r2SCAN meta-GGA gives IrLi₃ (Fm3̄m, No. 225) an E_form of 0.1 eV/atom. r2SCAN meta-GGA predicts that BeRbF₃ (Pm3̄m, No. 221) has an E_form of -3.0 eV/atom. r2SCAN+U predicts that CrMnNaO₄ (Imma, No. 74) has an E_form of -2.1 eV/atom. r2SCAN meta-GGA predicts that Ir₂RhBa₂B₂ (C2/m, No. 12) has an E_form of -0.4 eV/atom.